{"formula": "InAlBSb₃", "sg": "Cm", "xc": "DFT-PBEsol", "cell volume per atom [Å³ per atom]": 26.5}